Simulation summary

We ran optB88-vdW//r2SCAN+rVV10 on the reaction [C4H11O3Si]* + Mo(CO)6 → [C4H11O3Si]Mo(CO)5* + CO at a full inhibitor layer of butyltrihydroxysilane (bound by Si(nBu)(OH)3 + NH2* → SiC4H11O3* + NH3; 3.4 per nm²), less one molecule per cell, on a-Si$_{3}$N$_{4}$ with an areal density of 4.3 per nm² for NH$_{2}$ and 4.3 per nm² for NH (A = 1.16 nm² per cell) (remark: not checked against measurements; its edge-sharing tetrahedra may be unusually reactive; one patch of a glass that a learned potential made; the reference layer relaxed to a lower form; the slab has a lower form) and found that its reaction energy (from the separated reactants to the adsorbed products) is -0.17 eV. When gaseous MgCp(NCO)⁺ (doublet, cation of: (cyclopentadienyl)(isocyanato)magnesium) is calculated with ωB97X-D3(BJ), the zero-point energy is 2.580 eV. We ran ωB97X-D3(BJ) on the gas-phase ligand exchange Mo(CH2CHCH2)Cp(CO)2 + Si2H6 → MoHCp(CO)2 + CH2CHCH2SiH2SiH3 and found that its reaction entropy at 298 K and 1 bar is 50.5 J/(mol K) and its zero-point contribution to the reaction enthalpy is -4.5 kJ/mol. When the sublimation 1/2 In2(C6H12NO)2(Me)4(s) → InC8H18NO(g) (C6H12NO has SMILES CC([O-])=NC(C)(C)C) (molecular crystal, space group P-1, hypothetical packing copied from the Al analogue) is calculated with rev-vdW-DF2 (remark: this method missed its lab check on differences between like compounds; probably too high, as the crystal has no thermal expansion or disorder), the sublimation entropy at 298 K and 1 bar is 219 J/(mol K). When the initial uptake of bis(cyclopentadienyl)ruthenium after the inhibitor acetylacetone (enol) (100 Pa; a full layer wherever it stays) on bare Ru(0001) against SiOCH (modelled by methylated amorphous SiO$_{2}$ with 2.8 Si-CH$_{3}$ and 1.4 OH per nm²) (precursor partial pressure 10 Pa) is calculated with transition-state theory on optB88-vdW//r2SCAN+rVV10 (no better than guessing on published processes) (remark: r2SCAN+rVV10 missed its lab check on sticking probabilities; first steps on ideal surfaces, not a film's selectivity; one patch of a glass that a learned potential made; the slab may have a lower form; this approach missed its lab check on selectivity; uptake on Ru(0001) may be too high; uptake on SiOCH may be too low), the log10 of the uptake rate on Ru(0001) over that on SiOCH (150 °C) is 9.7, the log10 of the uptake rate on Ru(0001) over that on SiOCH (250 °C) is 6.9 and the log10 of the uptake rate on Ru(0001) over that on SiOCH (350 °C) is 5.2. We ran PBEsol on HSE06 geometries on Fe on Ti's site in anatase TiO2 (space group I41/amd) (charge +1, spin 3/2, about D2d symmetry, nucleus: O with 1 Fe at 1.85 Å and 2 Ti at 1.98 Å, 1.85 Å from the atom with the most spin, mean of 2 alike) (remark: a lower, rearranged state exists) and found that its isotropic ¹⁷O hyperfine coupling a is -2.27 MHz, its axial ¹⁷O hyperfine coupling b (A∥ = a + 2b) is -7.28 MHz, its quadrupole coupling eQVzz/h of ¹⁷O is -3.35 MHz and its net spin on the atom (in its Voronoi cell) is 0.098 electrons. When the surface reaction CH$_{3}$I(a) → CH$_{3}$(a) + I(a) on the Si termination of TiSi(210) (unit cell axes b < c < a) is calculated with harmonic transition-state theory on optB88-vdW//rev-vdW-DF2 (remark: the same calculation in rev-vdW-DF2 missed its lab check on barriers), the log10 of the forward rate constant in s⁻¹ (200 °C) is 5.2, the log10 of the forward rate constant in s⁻¹ (300 °C) is 6.4, the log10 of the forward rate constant in s⁻¹ (400 °C) is 7.3, the log10 of the backward rate constant in s⁻¹ (300 °C, per site at unit coverages) is -0.3 and the log10 of the reaction probability per collision from the gas (300 °C) is -0.8. When NH$_{3}$_ads on nickel (111) is calculated with rev-vdW-DF2, the shortest bond from adsorbate N to surface Ni is 2.01 Å and the N-H bond length within the adsorbate is 1.02 Å. When SiI$_{3}$_ads → SiI$_{2}$_ads + I_ads on silicon-terminated tetragonal MoSi$_{2}$(112) is calculated with optB88-vdW//rev-vdW-DF2 (remark: not checked against measurements; a pose with a barely broken bond is lower), the reaction energy (each species adsorbed separately) is -0.41 eV. When adsorbed Si$_{2}$H$_{6}$ on the Si-terminated (111) surface of C54-phase TiSi$_{2}$ at a preadsorbed Si coverage of 8.8 atoms nm⁻² (in-plane cell area 1.36 nm²) is calculated with RPBE//rev-vdW-DF2 (remark: the same calculation in rev-vdW-DF2 missed its lab check on clean surfaces), the adsorption energy (negative if bound) is 0.22 eV. When the H⁻ + CClBrI⁺ ion-pair channel of gas-phase CHClBrI under electron impact is calculated with PBE0-D3(BJ)//ωB97X-D3(BJ) (remark: not checked against measurements), the thermochemical threshold energy at 0 K is 10.91 eV. We ran PBEsol on r2SCAN geometries on an extra Sb atom in hydrogenated amorphous silicon nitride (SiN:H) with 20% H (charge 0, mean over cells' lowest sites) (remark: not checked against measurements; the glass is a bond-switching model) and found that its solution energy (against bulk Sb) is 1.92 eV and its solution energy (against a free Sb atom) is -1.18 eV. We ran r2SCAN with semicore states on an O atom (bonded to 1 In, 2 Ga and 1 Zn at 1.94 to 2.23 Å) in low-density amorphous InGaZnO$_{4}$ (5.53 g/cm³) (defect-free quenched configuration #2) (remark: such values missed their lab check; a learned potential made the glass) and found that its quadrupole coupling C_Q of ¹⁷O is -3.12 MHz. When a surface Al atom (bonded to 9 Al, and to Cl and Mo of the adsorbate; 0.1 Å above the adsorbate-free surface's top heavy atom) beside the adsorbed product of the step MoOCl4 → MoOCl3* + Cl* on pristine Al(111) (θ = 0.91 nm⁻²) is calculated with RPBE ΔSCF on r2SCAN+rVV10 geometries (remark: its lab check passed, but had no case like this; the product may have lower forms), the core-level Al 2p3/2 binding energy (from the Fermi level, calibrated to one measured line) is 72.85 eV and the core-level Al 2p3/2 binding-energy shift (relative to the substrate's own line) is 0.21 eV. We ran DFT (r2SCAN) on the 90° Shockley partial in ZnS (space group F-43m) (Burgers vector 1/6⟨112⟩, line along ⟨110⟩, glide plane (111), core structure: glide set, unreconstructed, dipole array with cores 18 Å apart) (remark: this method missed its lab check) and found that its core energy above that of the lowest structure in r2SCAN (mean of the S and Zn cores) is 0.006 eV/Å. We ran harmonic transition-state theory on rev-vdW-DF2 on H atom transfer from adsorbed CH$_{3}$CH to the Si-terminated NiSi$_{2}$(111) surface, leaving CH$_{3}$C* (remark: this method missed its lab check on barriers) and found that its log10 of the forward rate constant in s⁻¹ (200 °C) is -1.9, its log10 of the forward rate constant in s⁻¹ (300 °C) is 0.7, its log10 of the forward rate constant in s⁻¹ (400 °C) is 2.6 and its log10 of the backward rate constant in s⁻¹ (300 °C, per site at unit coverages) is 4.8. We ran r2SCAN on r2SCAN+rVV10 geometries on one NH3 molecule in hydrogenated a-Si containing 10 atomic percent hydrogen (represented by H$_{12}$Si$_{108}$) (remark: not checked against measurements; a learned potential made the glass; for the intact gas, which may also react with the glass; in some cells the gas only turns or shifts at the saddle, or the barrier is only a lower bound for its path, or a lower path may be missing, or the top is approximate, as no saddle converged, or what the saddle joins is unconfirmed, or another electronic state may be lower) and found that its barrier to permeation (highest point of the easiest path through the glass, relative to the free gas, median over 5 cells) is 2.87 eV. When Ta(CH$_{3}$CH(CH$_{2}$)CH$_{3}$)(CH$_{3}$)$_{3}$Cl* + H* → Ta(CH$_{3}$)$_{3}$Cl* + CH$_{3}$CH(CH$_{3}$)CH$_{3}$* on the Al-terminated Al$_{3}$Ta(110) surface is calculated with harmonic transition-state theory on RPBE//rev-vdW-DF2 (remark: a lower minimum lies just before the saddle), the log10 of the forward rate constant in s⁻¹ (200 °C, per site at unit coverages) is 8.3, the log10 of the forward rate constant in s⁻¹ (300 °C, per site at unit coverages) is 9.2 and the log10 of the forward rate constant in s⁻¹ (400 °C, per site at unit coverages) is 9.8. When the O atom (of those within 4 Å) whose 1s level changes most at an O vacancy holding one H (charge +1) in amorphous phase of In-Ga-Zn-O with 4:2:3 cation stoichiometry is calculated with HSE06 ΔSCF on r2SCAN geometries (remark: not checked against measurements; a learned potential made the glass; without the cell's charged background, about 0.2 eV higher per unit of positive charge; some sites include a lasting rearrangement of the glass), the core-level O 1s binding-energy shift (relative to its element's mean in the defect-free film, mean over 18 sites) is 0.20 eV, the core-level O 1s binding-energy shift (relative to its element's mean in the defect-free film, lowest of 18 sites) is -0.35 eV and the core-level O 1s binding-energy shift (relative to its element's mean in the defect-free film, highest of 18 sites) is 0.75 eV. When gaseous SiCpMe (name: (cyclopentadienyl)(methyl)silicon) is calculated with ωB97X-D3(BJ), the shortest Si-C distance (center to ligand) is 1.917 Å, the longest Si-C distance (center to ligand) is 2.983 Å and the C-Si-Cp angle is 124 degrees. We ran HSE06 on r2SCAN geometries on an O atom (bonded to 4 In at 2.09 to 2.36 Å) in amorphous phase of In-Ga-Zn-O with 4:1:1 cation stoichiometry (defect-free quenched configuration #3) (remark: such values missed their lab check; a learned potential made the glass) and found that its quadrupole coupling C_Q of ¹⁷O is 2.58 MHz. We ran B2GP-PLYP-D3(BJ)//ωB97X-D3(BJ) on HfH$_{2}$F⁻ formation by electron attachment to gas-phase HfH$_{2}$F$_{2}$ with loss of a neutral fluorine atom (remark: not checked against measurements) and found that its thermochemical threshold energy at 0 K is 6.64 eV. When the reaction CO* → C* + O* on Mo(321) is calculated with r2SCAN+rVV10//rev-vdW-DF2 (remark: not checked against measurements), the reaction energy (each species adsorbed separately) is -1.50 eV. We ran r2SCAN+rVV10 on initially bare NiAl(110), after adsorbing 17.3 F per nm² (0.92 nm² cell) (remark: a rebuilt layer, which a real surface needn't reach; from a provisional projection) and found that its mean ICOHP of the intact back bonds to Ni before the modification (lifted surface Al bonded to 4 F of the added atoms) is -1.63 eV and its mean ICOHP of the intact back bonds to Ni after the modification (lifted surface Al bonded to 4 F of the added atoms) is -1.96 eV. We ran optB88-vdW//rev-vdW-DF2 on the reaction CH$_{3}$C(O)NC* + O* → CH$_{2}$C(O)NC* + OH* on the Ru(10$\bar{1}$5) surface (remark: not checked against measurements) and found that its reaction energy (each species adsorbed separately) is 0.20 eV. When an O vacancy holding one H in amorphous In-Ga oxide (In:Ga = 2:1) is calculated with HISS (remark: a learned potential made the glass; not checked against measurements), the standard deviation over sites of the reaction energy per H of filling the vacancy from H2 gas (charge 0 when empty and +1 when filled, Fermi level at the conduction band minimum) is 0.28 eV and the standard deviation over sites of the reaction energy per H of filling the vacancy from H2 gas (charge +2 when empty and +1 when filled, Fermi level at the conduction band minimum) is 0.61 eV. We ran r2SCAN ΔSCF on a substitutional Ga impurity at the Zr site neighboring an O-site vacancy in monoclinic O$_{2}$Zr (charge -1, on the O site with 3 Zr at 2.05 to 2.16 Å, atom: O with 1 Ga at 2.08 Å and 3 Zr at 2.20 to 2.27 Å, 2.1 Å from the defect) (remark: such values missed their lab check) and found that its core-level O 1s binding-energy shift (relative to the same site in the perfect crystal) is -0.40 eV, its core-level O 1s binding-energy shift (relative to the mean over O's sites in the perfect crystal) is -0.18 eV, its initial-state part of the O 1s shift (relative to the same site in the perfect crystal) is -0.17 eV and its final-state (screening) part of the O 1s shift (relative to the same site in the perfect crystal) is -0.23 eV. When the gas-phase reaction BMe3(NHMe2) → BMe3 + HNMe2 is calculated with PBE0-D3(BJ), the B-N distance to the leaving ligand in the reactant is 1.688 Å, the total Wiberg-Mayer bond order to the leaving ligand is 0.66, the relaxed force constant of the bond that breaks is 136 N/m, the Bader charge on the leaving ligand in the reactant is 0.08 e and the electronic dissociation energy to unrelaxed fragments is 177 kJ/mol. We ran RPBE//r2SCAN+rVV10 on the reaction O-H* + Si2H6 → O-SiH3* + SiH4 (first ligand exchange) on amorphous SiO2 with 4.1 OH per nm² (1.45 nm² cell) (remark: r2SCAN+rVV10 missed its lab check on barriers; one patch of a glass that a learned potential made) and found that its activation barrier (from the adsorbed state) is 1.84 eV, its transition-state energy (relative to the separated reactants) is 2.05 eV, its reverse barrier (from the adsorbed products) is 2.61 eV and its overall barrier (largest rise from any state to a later one, desorption included) is 2.05 eV. We ran binary-encounter-Bethe (BEB) theory on Hartree-Fock orbitals with an ωB97M-V threshold on gaseous BH3(py) (name: trihydrido(pyridine)boron) (remark: not checked against measurements) and found that its total electron-impact ionization cross section at 70 eV is 14.6 Å², its total electron-impact ionization cross section at 100 eV is 14.2 Å², its total electron-impact ionization cross section at 200 eV is 11.3 Å², its total electron-impact ionization cross section at 500 eV is 6.63 Å² and its total electron-impact ionization cross section at 1000 eV is 4.02 Å². We ran RPBE//rev-vdW-DF2 on SiI$_{2}$CH$_{3}$* dissociation to CH$_{3}$* + SiI$_{2}$* on Si-terminated WSi$_{2}$(112) (tetragonal phase) (remark: only an estimate, as no saddle converged) and found that its activation barrier from the adsorbed reactant is 1.27 eV. We ran DFT (PBEsol) on Mg on Zn's site in wurtzite ZnO (space group P63mc) (neutral) and found that its distance from Mg to O (the 4 nearest O) is 1.97 Å and its stretching force constant between Mg and O (the 4 nearest O) is 6.4 eV/Å².